Simulation summary

1. trigonal Zr2N (space group P-31m), spin-orbit: if heavy: phonons alone in r²SCAN, at 300 K intrinsic (phonon-limited) resistivity ρe-ph at T = 300 K (r²SCAN plus SOC correction, if any) 120.39 μΩ-cm, r2SCAN electron mean free path at 300 K, including any spin-orbit correction 2.1 nm